Within HSE06, a Mg_Hf-Ta_Hf pair in ferroelectric orthorhombic HfO2 (remark: some electrons of Mg_Hf–Ta_Hf(-5) may be the host's own; Mg_Hf–Ta_Hf(-5) may not be converged) is found to have a transition level above valence band (-2/-5) of 5.55 eV and a transition level below conduction band (-2/-5) of 0.54 eV.